Computed values

Crystal, Symmetry, Functional, Lower of the HER and OER driving forces at pH 7 for the most stable facet (HSE06) [eV]
tetragonal Zn₂SnGeP₄(1 1 0) surface, "I4̄, #82", "band alignment (HSE06, as a correction to r2SCAN+rVV10)", 0.28